Calculated properties

At the ωB97M-V//ωB97X-D3(BJ) level, gaseous PHCl2 (name: dichlorophosphine) shows a vertical ionization energy of 10.20 eV. According to PBE0-D3(BJ)//ωB97X-D3(BJ), gaseous BMe2(NMe2) (name: (dimethylamino)dimethylborane) has a vertical ionization energy of 8.82 eV. At the CCSD(T)//ωB97X-D3(BJ) level, gaseous CF3CO (name: trifluoroacetyl radical) (remark: not checked against measurements) shows a vertical ionization energy of 9.86 eV, an E(neutral) − E(anion) with both at the neutral equilibrium geometry of 0.93 eV and a negative-ion vertical detachment energy of 2.03 eV. At the PBE0-D3(BJ)//ωB97X-D3(BJ) level, gaseous In(EtCp)Me2 (name: (ethylcyclopentadienyl)dimethylindium) (remark: not checked against measurements) shows a vertical ionization energy of 7.62 eV, an adiabatic ionization energy (AIE) including structural rearrangement of the cation of 7.04 eV, an adiabatic electron affinity including structural rearrangement of the anion of 0.53 eV and a vertical detachment energy (VDE) of the structurally rearranged anion of 1.42 eV.